Calculated properties

Compound & Symmetry & Case & Method & Surface energy [J/m2] \\
\hline
triclinic Ag₂HgSiSe₃S & P1, No. 1 & (101) slab & DFT-r2SCAN & 0.27 \\
Y18Cu6ZrSi5S42 & R3 & (10-11) surface & DFT-r2SCAN & 0.79 \\